DFT-HSE06 gives Zr5C4N(010) surface (No. 71) (d_slab = 4.6 Å) a calculated bandgap energy of 0.00 eV.

DFT-PBEsol predicts that InAs (No. 136) has a calculated highest occupied to lowest unoccupied eigenvalue gap of 0.000 eV.

DFT-HSE06 predicts that an Al-on-Ga substitution (site 2 of 7) in InGa7N8 (No. 6) (site fraction 1/14) has a calculated largest spacing between adjacent energy levels near the Fermi level of 2.681 eV and a calculated highest occupied to lowest unoccupied eigenvalue gap of 2.681 eV.

DFT-HSE06 gives a neutral Pt-on-In antisite defect in Pt3In (No. 194) (simulation box of 24 atoms) a density of states within about 0.4 eV of the Fermi energy of 0.744 states/eV per atom.

DFT-PBEsol predicts that Li3PSSe3 (No. 8) has a hole effective mass (harmonic mean over directions) of 0.967 mₑ.

DFT-PBEsol gives BaIr2Sn2(101) surface (No. 139) (d_slab = 4.2 Å) a calculated bandgap energy of 0.00 eV.

DFT-r2SCAN gives Pt substituting for Cu in L12 PdCu3 (Pm-3m) (1 in 24) a density of states within about 0.4 eV of the Fermi energy of 0.390 states/eV per atom.

HSE12 predicts that La2Ni3Si2(001) surface (No. 12) (d_slab = 5.9 Å) has a calculated bandgap energy of 0.00 eV.

HSE12s predicts that a sheet of Sn2Se3 (No. 164) (2-layer slab) has a calculated bandgap energy of 0.00 eV.

DFT-HSE06 predicts that an Ir-on-In substitution (6-fold site) in Ni2In3 (No. 164) (site fraction 1/18) (remark: doubtful) has a substitution energy E_sub of 1.73 eV.

DFT-PBEsol predicts that a neutral Al-on-Ga antisite defect (4-fold site) in Ca2ZnGa3Al4 (No. 115) (supercell size: 30 atoms, reference: pure elements) has a defect formation energy of 0.25 eV.

PET-OMAD-S (machine-learned potential) gives TiWB2 (No. 26) (remark: without LO-TO splitting) a maximum zone-center phonon frequency (no LO-TO splitting) of 669 cm^-1.